First-principles data

Within PBEsol on r²SCAN+rVV10 geometries, anatase-phase TiO<sub>2</sub> in which 1 Y and 1 V replace Ti atoms in a cell of 8 formula units (lowest-energy configuration found, zero stress, space group Cm, ideal anatase axes with a ≤ b) (remark: not checked against measurements; functionals give different space groups) is found to have a mean Born effective charge of V along a of 4.16 e, a mean Born effective charge of V along b of 6.12 e, a mean Born effective charge of V along c of 4.77 e, a mean Born effective charge of O along a of -3.18 e, a mean Born effective charge of O along b of -3.02 e and a mean Born effective charge of O along c of -2.48 e.